vacuum-separated Hf0.5Zr0.5O2 (111) slab containing 8 cation layers and constructed from the monoclinic structure (space group P21/c), Hf and Zr in alternate planes, bare
functional: r²SCAN+rVV10
remark: not checked against measurements
surface stress along the cell's 7.29 Å edge (positive if tensile): 4.68 N/m
surface stress perpendicular to the cell's 7.29 Å edge (positive if tensile): 1.97 N/m
magnitude of the shear surface stress along the cell's 7.29 Å edge: 1.41 N/m